Relaxed structures from a DFT study of a regular O atom near the interface of amorphous SiO2 on rutile SnO2(101)

They can include metastable forms and reference structures, such as a clean host or a free molecule. Learned potentials proposed many of the starting structures, and made any amorphous part.

A reaction's end (HO180Si40Sn50, charge +1), relaxed in HSE06:
271
Lattice="12.4198 0 0 1.6496 10.9909 0 0 0 26.076" pbc="T T T"
O 2.276 5.244 0.021
O 5.001 1.402 0.269
O 7.277 2.311 0.268
O 8.556 7.933 0.355
O 6 6.487 0.464
O 2.186 0.206 0.593
O 10.805 8.799 0.731
Sn 0.31 1.316 0.75
O 13.882 10.323 0.845
Sn 1.169 6.449 1.067
Sn 10.157 6.888 1.245
Sn 6.644 8.199 1.176
Sn 6.741 0.493 1.264
Sn 3.242 1.754 1.319
Sn 8.508 3.716 1.307
Sn 5.088 5.03 1.307
Sn 3.24 9.395 1.254
Sn 11.97 10.376 1.337
O 10.904 1.264 1.87
O 3.831 3.527 2.074
O 6.685 4.125 2.139
O 8.984 5.523 2.099
O 11.878 6.325 2.052
O 2.025 7.901 2.063
O 4.842 8.573 2.119
O 7.286 10.004 2.096
O 10.137 10.87 2.161
O 1.317 2.002 2.317
O 1.591 5.213 2.945
O 6.22 1.386 3.037
O 8.684 2.749 3.023
O 4.4 5.843 3.042
O 3.496 0.772 3.107
O 11.404 3.672 3.076
O 6.921 7.339 3.091
O 9.708 7.913 3.055
O 12.199 9.461 3.119
O 2.735 10.141 3.198
Sn 10.517 2.091 3.796
Sn 6.845 3.155 3.926
Sn 3.222 4.354 3.857
Sn 12.19 5.298 3.85
Sn 8.582 6.477 3.938
Sn 5.065 7.611 3.908
Sn 1.522 8.687 3.93
Sn 10.323 9.737 3.902
Sn 6.784 10.849 3.916
Sn 1.63 0.967 3.997
O 9.338 0.559 4.695
O 12.128 1.198 4.731
O 4.969 3.47 4.715
O 7.462 4.955 4.743
O 10.307 5.699 4.739
O 12.78 7.159 4.697
O 3.192 7.821 4.733
O 8.474 10.007 4.74
O 2.185 2.815 4.771
O 5.624 9.393 4.773
O 4.637 0.721 5.734
O 7.084 2.244 5.728
O 9.934 2.897 5.671
O 12.426 4.479 5.736
O 2.818 5.146 5.722
O 5.289 6.667 5.727
O 10.583 8.829 5.734
O 1.82 0.096 5.818
O 8.102 7.3 5.762
O 13.436 9.488 5.763
Sn 8.814 1.396 6.483
Sn 5.196 2.538 6.536
Sn 10.538 4.686 6.483
Sn 3.423 6.934 6.55
Sn 12.278 7.965 6.511
Sn 12.344 0.318 6.569
Sn 1.68 3.652 6.57
Sn 6.951 5.797 6.551
Sn 8.725 9.074 6.569
Sn 5.152 10.226 6.602
O 8.667 4.961 7.337
O 9.329 10.878 7.35
O 10.478 0.558 7.385
O 0.541 2.121 7.396
O 3.36 2.817 7.435
O 5.819 4.319 7.411
O 11.156 6.479 7.391
O 1.551 7.182 7.389
O 3.997 8.722 7.417
O 6.859 9.385 7.395
O 5.451 1.564 8.328
O 8.299 2.199 8.343
O 10.773 3.745 8.304
O 2.986 0.066 8.411
O 1.171 4.485 8.383
O 3.653 6.012 8.37
O 6.487 6.668 8.361
O 8.972 8.179 8.423
O 11.811 8.815 8.382
O 1.819 10.416 8.426
Sn 7.128 0.69 9.139
Sn 8.916 3.992 9.086
Sn 3.624 1.873 9.234
Sn 12.471 2.954 9.187
Sn 5.326 5.215 9.219
Sn 1.809 6.295 9.205
Sn 10.697 7.324 9.178
Sn 7.04 8.464 9.197
Sn 12.355 10.626 9.194
Sn 3.498 9.557 9.258
O 11.302 1.427 10.049
O 7.104 4.439 10.005
O 9.603 5.772 9.972
O 1.746 2.182 10.112
O 4.376 3.627 10.146
O 2.336 8.088 10.123
O 5.183 8.715 10.053
O 7.732 10.19 10.063
O 10.496 10.874 10.053
O 12.39 6.558 10.153
O 3.783 0.808 10.934
O 6.513 1.599 10.86
O 9.099 3.148 10.944
O 11.835 3.853 10.902
O 2.145 5.202 10.897
O 4.82 6.096 10.998
O 7.293 7.467 10.963
O 12.563 9.689 11.046
O 10.113 8.099 11.106
O 2.937 10.409 11.125
Sn 7.155 3.283 11.642
Sn 8.901 6.594 11.611
Sn 10.703 2.298 11.773
Sn 12.79 5.415 11.819
Sn 5.433 0.035 11.875
Sn 1.979 1.159 11.884
Sn 3.806 4.537 11.932
Sn 10.717 9.918 11.862
Sn 5.43 7.869 11.953
Sn 1.786 8.96 11.975
O 12.556 1.812 12.646
O 6.256 9.475 12.653
O 9.067 10.811 12.686
O 9.656 0.84 12.809
O 3.263 2.803 12.789
O 5.793 4.276 12.768
O 8.112 5.302 12.821
O 10.917 5.955 12.835
O 3.519 8.103 12.791
O 1.282 7.036 12.859
O 1.071 4.202 13.205
H 11.053 6.853 13.212
O 7.824 2.583 13.307
O 5.271 1.233 13.452
O 10.976 3.541 13.469
O 6.042 6.849 13.543
Si 8.136 1.052 13.56
O 3.453 5.54 13.578
O 11.08 9.066 13.596
O 2.625 0.627 13.669
Si 6.646 5.404 13.668
Si 2.754 6.947 13.717
Si 12.553 3.054 13.787
O 13.621 9.601 13.784
Si 3.817 1.701 13.949
Si 10.59 5.002 14.466
Si 12.283 9.368 14.666
O 10.167 6.532 14.983
O 7.896 0.817 15.106
O 0.349 2.318 15.163
O 9.425 4.168 15.187
O 12.069 4.863 15.186
O 6.917 4.952 15.174
O 2.702 7.415 15.244
O 3.894 2.185 15.485
O 12.173 8.077 15.674
O 12.026 10.583 15.709
Si 8.141 4.444 16.122
Si 10.909 7.253 16.242
Si 7.51 1.426 16.569
Si 12.406 2.198 16.732
O 7.784 3.01 16.74
Si 12.559 5.096 16.75
Si 2.734 6.87 16.771
O 5.944 1.186 16.899
O 1.555 5.784 16.897
O 10.902 1.721 17.013
Si 4.593 2.096 16.955
Si 10.122 0.303 17.144
O 4.05 5.996 17.068
O 9.765 7.962 17.115
O 8.483 5.567 17.216
O 1.051 1.143 17.254
O 11.458 6.126 17.29
O 5.058 3.592 17.357
O 12.572 3.65 17.432
O 8.565 0.61 17.482
O 2.603 8.124 17.796
O 3.537 1.499 18.033
Si 8.835 6.947 17.997
Si 4.718 4.966 18.114
O 7.517 7.805 18.267
O 12.357 10.466 18.4
Si 2.06 1.003 18.495
O 5.048 8.26 18.521
O 5.976 5.756 18.759
O 3.69 10.428 18.845
Si 3.6 8.83 18.888
Si 6.218 7.335 19.077
O 3.777 4.555 19.355
O 9.504 6.574 19.401
O 1.453 1.92 19.697
Si 12.418 10.534 20.015
O 3.222 8.427 20.396
O 12.067 0.36 20.52
O 9.476 0.314 20.611
O 12.492 9.035 20.569
O 6.388 7.559 20.66
Si 0.359 1.752 20.899
Si 3.856 4.566 20.961
Si 9.762 6.324 20.96
O 11.672 2.922 21.197
O 9.785 4.748 21.24
O 2.508 3.828 21.43
O 1.368 6.888 21.35
O 11.195 6.896 21.364
O 7.94 9.568 21.413
O 3.891 6.09 21.459
O 5.114 3.768 21.636
Si 2.904 7.354 21.557
Si 12.479 7.794 21.589
O 5.755 1.231 21.652
Si 7.405 8.07 21.797
O 8.635 7.036 21.865
Si 9.298 0.84 22.133
Si 10.438 3.554 22.078
O 9.266 2.445 22.218
O 1.209 1.716 22.287
Si 8.056 10.894 22.332
Si 5.165 2.435 22.561
O 7.947 0.201 22.716
Si 2.26 2.87 22.694
O 10.625 0.394 22.949
O 3.046 7.98 23.016
O 3.659 2.184 23.125
O 12.502 8.325 23.116
O 6.659 8.151 23.231
O 10.829 4.098 23.575
O 4.667 9.864 23.718
O 7.185 10.638 23.665
O 1.707 3.889 23.819
O 6.091 2.471 23.911
O 2.102 10.278 23.885
Si 3.261 9.159 24.084
Si 6.176 9.449 24.104
Si 11.521 0.061 24.232
O 10.289 8.446 24.42
Si 11.938 8.419 24.606
O 11.787 1.388 25.108
O 12.184 10.024 25.105
Si 10.784 4.427 25.165
Si 1.471 4.017 25.385
Si 5.849 2.586 25.495
O 10.32 5.904 25.599
O 12.713 7.42 25.598
O 3.243 8.516 25.566
O 5.11 3.969 25.732
O 12.319 4.234 25.748
Si 9.539 9.041 25.715
O 6.264 9.278 25.679
O 9.046 10.54 25.726
O 1.897 2.598 26.036
O 9.776 3.417 25.963
